DFT results

compound & space group & case & functional & result \\
\hline
NbP2Ta & Imm2 & (010) in-plane biaxial strain of +1%, no out-of-plane cell relaxation & DFT (LDA) & strain-induced change in total energy 4.258 meV atom⁻¹; average of the two in-plane principal stresses (tension taken as positive) 4.654 GPa \\
BaClP & Cc & -3% (001) biaxial strain & DFT-PBEsol & strain-induced change in total energy 9.179 meV atom⁻¹; average of the two in-plane principal stresses (tension taken as positive) -1.681 GPa \\
rhombohedral KNbO3 & - & ε = +1% along [11-20], all other strain components zero & DFT-PBE & strain-induced change in total energy 0.627 meV atom⁻¹; uniaxial tensile stress (negative in compression) 1.843 GPa \\
GeSi & R-3m & -0.5% (11-20) biaxial strain & MACE-MPA-0 (machine-learned potential) & strain-induced change in total energy 0.545 meV atom⁻¹; average of the two in-plane principal stresses (tension taken as positive) -0.807 GPa \\
Bi3SbTe6 & R3m & (0001) in-plane biaxial strain of -2.4%, no out-of-plane cell relaxation & PBE+D3(BJ) & strain-induced change in total energy 12.08 meV atom⁻¹; average of the two in-plane principal stresses (tension taken as positive) -2.566 GPa \\
chalcopyrite MgN2Si & - & -3.6% (001) biaxial strain & CHGNet 0.3.0 (machine-learned potential) & strain-induced change in total energy 13.87 meV atom⁻¹; average of the two in-plane principal stresses (tension taken as positive) -5.987 GPa \\
GeSi3O8 & C2 & +0.8% biaxial strain in the (001) plane & rigid-ion Morse (force field) & strain-induced change in total energy 0.218 meV atom⁻¹; average of the two in-plane principal stresses (tension taken as positive) 0.281 GPa \\
CrF7K3 & P4/mbm & uniaxial strain ε = +3% along [100] & SevenNet-l3i5 (machine-learned potential) & strain-induced change in total energy -1.329 meV atom⁻¹; uniaxial tensile stress (negative in compression) 0.296 GPa \\
N6Nb5 & P6_3/mcm & +2% (11-20) biaxial strain & DFT-r2SCAN & strain-induced change in total energy 15.01 meV atom⁻¹; average of the two in-plane principal stresses (tension taken as positive) 10.75 GPa \\
Co3Ge4Ni & R3 & -0.8% (0001) biaxial strain & BLYP & strain-induced change in total energy 0.939 meV atom⁻¹; average of the two in-plane principal stresses (tension taken as positive) -1.313 GPa \\
BaO9Sn3Sr2 & P4/mmm & +1.6% (001) biaxial strain & DFT-PBEsol & strain-induced change in total energy 6.541 meV atom⁻¹; average of the two in-plane principal stresses (tension taken as positive) 4.930 GPa \\
cubic BaO3Sn & Pm-3m & uniaxial strain ε = +0.75% along [110] & DFT-PBEsol & strain-induced change in total energy 0.541 meV atom⁻¹; uniaxial tensile stress (negative in compression) 1.789 GPa \\
Ge3Si5 & Amm2 & (100) in-plane biaxial strain of +2%, no out-of-plane cell relaxation & DFT-PBEsol & strain-induced change in total energy 10.53 meV atom⁻¹; average of the two in-plane principal stresses (tension taken as positive) 3.859 GPa \\
RuNiGeSi & P21 & +1% uniaxial strain along [010], other dimensions held & PET-OMat-S (machine-learned potential) & strain-induced change in total energy 1.063 meV atom⁻¹; uniaxial tensile stress (negative in compression) 2.559 GPa \\
monoclinic InGaO3 & C2/m & +4.5% biaxial strain in the (010) plane & PET-OMat-S (machine-learned potential) & strain-induced change in total energy 37.52 meV atom⁻¹; average of the two in-plane principal stresses (tension taken as positive) 9.818 GPa \\
GeSn & R3m & +1% (0001) biaxial strain & MACE-MPA-0 (machine-learned potential) & strain-induced change in total energy 1.369 meV atom⁻¹; average of the two in-plane principal stresses (tension taken as positive) 0.727 GPa \\
PbSe5Sn4 & I4/mmm & +0.8% (001) biaxial strain & LAK & strain-induced change in total energy 1.291 meV atom⁻¹; average of the two in-plane principal stresses (tension taken as positive) 0.851 GPa \\
EuO6Ta2 & P4/mmm & -2.4% (001) biaxial strain & PET-OMat-S (machine-learned potential) & strain-induced change in total energy 21.80 meV atom⁻¹; average of the two in-plane principal stresses (tension taken as positive) -10.61 GPa \\
Cd5SSe2Te2 & R3m & uniaxial strain ε = -0.5% along [0001] & SevenNet-0 (machine-learned potential) & strain-induced change in total energy 0.108 meV atom⁻¹; uniaxial tensile stress (negative in compression) -0.219 GPa \\
WTiV2O8 & Pm & +1.8% shear strain between [010] and [001] & SevenNet-0 (machine-learned potential) & strain-induced change in total energy 0.376 meV atom⁻¹; shear stress τ 0.707 GPa \\
Si4CGe3 & Amm2 & +1.6% uniaxial strain along [010], other dimensions held & PBE+D3(BJ) & strain-induced change in total energy 2.747 meV atom⁻¹; uniaxial tensile stress (negative in compression) 2.942 GPa \\
Cs2ClBr & C2/m & +1.6% biaxial strain in the (001) plane, other dimensions held & PET-OMat-S (machine-learned potential) & strain-induced change in total energy 1.958 meV atom⁻¹; average of the two in-plane principal stresses (tension taken as positive) 0.386 GPa \\
rock-salt AgCl & Fm-3m & uniaxial strain ε = -1.6% along [001] & MACE-MPA-0 (machine-learned potential) & strain-induced change in total energy 0.189 meV atom⁻¹; uniaxial tensile stress (negative in compression) -0.173 GPa \\
Al3As2Ga2P3 & R3m & +0.75% (0001) biaxial strain & PET-OMat-S (machine-learned potential) & strain-induced change in total energy 1.266 meV atom⁻¹; average of the two in-plane principal stresses (tension taken as positive) 1.218 GPa \\
CGe2O2 & I-4m2 & (001) in-plane biaxial strain of +1%, no out-of-plane cell relaxation & PBE+D3 & strain-induced change in total energy 2.368 meV atom⁻¹; average of the two in-plane principal stresses (tension taken as positive) 3.015 GPa \\
B2 MgSc & - & uniaxial strain ε = +1% along [110] & PET-MAD-S 1.6 (machine-learned potential) & strain-induced change in total energy 0.589 meV atom⁻¹; uniaxial tensile stress (negative in compression) 0.808 GPa \\
Ba2O6SnTi & P4/mmm & +1.2% (001) biaxial strain & PET-MAD-S 1.6 (machine-learned potential) & strain-induced change in total energy 3.865 meV atom⁻¹; average of the two in-plane principal stresses (tension taken as positive) 3.751 GPa \\
Mo2Si10W3 & C2/m & uniaxial strain ε = +2% along [010] & SevenNet-0 (machine-learned potential) & strain-induced change in total energy 2.633 meV atom⁻¹; uniaxial tensile stress (negative in compression) 3.036 GPa \\
HfZrTi2Mo2N6 & Pm & -2% biaxial strain in the (001) plane & PET-OMAD-S (machine-learned potential) & strain-induced change in total energy 9.538 meV atom⁻¹; average of the two in-plane principal stresses (tension taken as positive) -7.534 GPa \\
Cs2Pb2Br3Cl3 & R-3m & -1% biaxial strain in the (0001) plane & DFT-PBEsol & strain-induced change in total energy 0.605 meV atom⁻¹; average of the two in-plane principal stresses (tension taken as positive) -0.217 GPa \\
MnNaP & P4/nmm & -1% (100) biaxial strain & SevenNet-0 (machine-learned potential) & strain-induced change in total energy 0.865 meV atom⁻¹; average of the two in-plane principal stresses (tension taken as positive) -0.840 GPa \\
FeNi2Pt & Pmm2 & uniaxial strain ε = +1.5% along [100] & SevenNet-l3i5 (machine-learned potential) & strain-induced change in total energy 1.389 meV atom⁻¹; uniaxial tensile stress (negative in compression) 2.412 GPa \\